amorphous InGaZnO_x (In/Ga/Zn molar ratio 1/4/1), Ga atom (bonded to 5 O at 1.88 to 2.03 Å), sample 8, generated by quenching, no defect introduced by r²SCAN with semicore states (remark: such values missed their lab check; a learned potential made the glass; the sign means little, as η is near 1) -> C_Q(⁷¹Ga) -21.9 MHz
amorphous Ga2O3, Ga atom (bonded to 4 O; 3.40 Å from the defect) at an O vacancy holding one H (charge -1; as H on metal; the missing O was bonded to 3 Ga; nearest metals Ga at 2.0 Å, Ga at 2.0 Å, Ga at 2.6 Å, Ga at 2.7 Å and Ga at 3.0 Å) by HSE06 on r²SCAN geometries (remark: such values missed their lab check; a learned potential made the glass; metals trap two of the electrons) -> C_Q(⁷¹Ga) 12.3 MHz
amorphous Ga-Zn-O with Ga:Zn = 2:1, Ga atom (bonded to 4 O; 3.10 Å from the defect) at interstitial H (charge -1; as H on metal; nearest metals Ga at 1.6 Å, Zn at 1.8 Å, Ga at 3.0 Å, Ga at 3.1 Å and Ga at 3.2 Å) by HSE06 on r²SCAN geometries (remark: such values missed their lab check; a learned potential made the glass; usually not the lowest form at this charge; includes a lasting rearrangement of the glass) -> C_Q(⁷¹Ga) -23.9 MHz
amorphous In-Ga oxide (In:Ga = 1:2), Ga atom (neighbours O at 1.80, 1.92 and 1.92 Å; H at 1.55 Å; nearest metal Ga at 2.85 Å; 1.55 Å from the defect) at an O vacancy holding one H (charge -1; as H on metal; the missing O was bonded to 2 In and 1 Ga; nearest metals In at 1.9 Å, In at 1.9 Å, Ga at 1.9 Å, In at 3.3 Å and Ga at 3.5 Å) by HSE06 on r²SCAN geometries (remark: such values missed their lab check; a learned potential made the glass; metals trap two of the electrons, and in HSE06 such forms are almost never as stable as charge +1) -> C_Q(⁷¹Ga) 33.4 MHz, ηQ 0.70
amorphous Ga-Zn-O with Ga:Zn = 5:1, Ga atom (bonded to 4 O; 3.41 Å from the defect) at an O vacancy holding one H (charge -1; as H on metal; the missing O was bonded to 3 Ga; nearest metals Ga at 1.6 Å, Ga at 2.1 Å, Ga at 2.2 Å, Zn at 3.2 Å and Ga at 3.6 Å) by LAK on r²SCAN geometries (remark: such values missed their lab check; a learned potential made the glass; metals trap two of the electrons) -> C_Q(⁷¹Ga) -21.7 MHz